DFT results

With r²SCAN+rVV10, we obtain for an O atom (in CH3O; bonded to C, and to Hf of the surface; accepting an H bond from O) of reacted MeOH (split into CH3O (on Hf) and H (on O)) on bare monoclinic HfO2(001) (coverage 0.95 per nm²) (remark: the surface is metastable, as it has a lower form; other products may be lower) a bond length d(O-C) of 1.42 Å, a d(O–Hf_surf) of 1.95 Å, a H···A contact length of the accepted hydrogen bond (D = O) of 1.97 Å and a vertical position with respect to the top non-H surface atom prior to adsorption of 0.7 Å.

With optB88-vdW//rev-vdW-DF2, we obtain for the reaction Ru(PhEt)(chd)* → Ru(chd)* + PhEt* on Ru(0001) precovered with 5.0 O per nm² (1.59 nm² cell, PhEt: ethylbenzene, chd: 1,3-cyclohexadiene) (remark: the same calculation in rev-vdW-DF2 missed its lab check on clean surfaces' barriers; DFT didn't follow the whole path; the saddle is mainly another motion than the bond's breaking) an intrinsic activation energy of the surface step, from the adsorbed reactant of 1.07 eV.

Calculations on the gas-phase dissociative ionization e⁻ + GeMe(OH) → Ge(OH)⁺ + CH3 + 2 e⁻ with ωB97M-V//ωB97X-D3(BJ) (remark: not checked against measurements) yield a thermochemical threshold at 0 K of 9.56 eV.

Calculations on C on Si's site next to interstitial H in 3C-SiC (space group F-43m) (in its lowest form at each charge) with r2SCAN (remark: not checked against measurements) yield a lowest eigenvalue of the elastic dipole tensor in charge state 0 (positive for lattice expansion) of -13.1 eV, a middle principal value of the elastic dipole tensor Pij at q = 0 (positive = expands the crystal) of -13.1 eV and a largest eigenvalue of the defect force-dipole tensor at charge 0 (positive when the defect expands the lattice) of 13.6 eV.

Calculations on one He atom in Si4O5N2 in non-crystalline form (lowest-energy interstitial site of one cell, centre 2.86 Å from the nearest pristine host atom, shortest contact with the host He···O 2.87 Å) with r²SCAN on r²SCAN+rVV10 geometries (remark: not checked against measurements; a learned potential made the glass) yield a gas insertion energy E_ins (w.r.t. the free gas, negative for binding) of 0.01 eV.

With HSE06, we obtain for an N vacancy near the interface of pseudomorphic Al0.25Ga0.75N on GaN(0001) (in GaN, 6.2 Å from interface 2 (GaN (000-1), N face, against Al0.25Ga0.75N), 4 Ga neighbours) (remark: one site in one model) a spin-only total magnetic moment of the supercell, charge state -1 of 0.00 μB and a nearest Ga–Ga spacing across the vacancy for q = -1 of 2.66 Å.

With RPBE on r²SCAN geometries, we obtain for a neutral Al vacancy in RuAl (space group Pm-3m) (rich limits set by the pure elements or spontaneous vacancies, ignoring other compounds) (remark: not checked against measurements; the vacancy wasn't relaxed in its final electronic state; the vacancy reconstructs) a formation energy under Ru-rich conditions of 2.27 eV and a formation energy under Al-rich conditions of 3.54 eV.

Calculations on the gas-phase proton-transfer reaction NbF5 + CH3OH → Nb(CH3O)F4 + HF with r²SCAN-D4//ωB97X-D3(BJ) (remark: the same calculation in ωB97M-V missed its lab check on transition metals' reaction enthalpies) yield a heat of reaction ΔH at 298 K of 7.4 kJ/mol.

Calculations on gaseous ZnCl(iPr-amd) (name: chloro(N,N'-diisopropylacetamidinato)zinc) with binary-encounter-Bethe (BEB) theory on Hartree-Fock orbitals with an ωB97M-V threshold (remark: not checked against measurements) yield a total ionisation cross section σ_ion for 50 eV electrons of 26.8 Å², a total ionisation cross section σ_ion for 70 eV electrons of 28.9 Å², a total ionisation cross section σ_ion for 100 eV electrons of 28.5 Å², a total ionisation cross section σ_ion for 200 eV electrons of 23.1 Å², a total ionisation cross section σ_ion for 500 eV electrons of 14.0 Å² and a total ionisation cross section σ_ion for 1000 eV electrons of 8.60 Å².

With r²SCAN ΔSCF, we obtain for a Ga atom (neighbours O at 1.84, 1.88 and 1.89 Å; H at 1.64 Å; nearest metal Zn at 3.08 Å; 1.64 Å from the defect) at an O vacancy holding one H (charge +1; as H on metal; the missing O was bonded to 1 In, 1 Ga and 1 Zn; nearest metals Ga at 1.8 Å, Zn at 2.0 Å, In at 2.5 Å, Zn at 3.3 Å and In at 3.8 Å) in amorphous In-Ga-Zn oxide (In:Ga:Zn = 5:1:6) (remark: not checked against measurements; a learned potential made the glass; without the cell's charged background, about 0.2 eV higher per unit of positive charge) a Ga 2p core-level binding energy shift relative to the Ga average in the defect-free film of 0.50 eV.

Calculations on the gas-phase reaction WOF4 + SiH4 → W(O)HF3 + SiH3F with CCSD(T)//PBE0-D3(BJ) (remark: not checked against measurements) yield a Δ‡H (one step, 298 K, from separated reactants) of 97.6 kJ/mol.

With r2SCAN, we obtain for the vacancy-hydrogen pair (V_O–H_i) in α-quartz silica (charge +1, C1 symmetry, local vibrational mode: the highest of 2 found about its light atoms, mainly a stretch of Si-H) (remark: further local modes may be missing) a harmonic vibrational frequency of 2311 cm^-1, a harmonic vibrational frequency of the deuterated defect (H → D) of 1663 cm^-1 and a wavenumber ν̃ in the harmonic approximation (Si-30 replacing one Si-28 atom 1.47 Å away from the defect's H) of 2309 cm^-1.